Simulation summary

crystal & space group & case & functional & ionization potential [eV] \\
\hline
Hg5Se3Te2 & Imm2 & (010) surface, 11.1 Å film & DFT (LDA) & 5.15 \\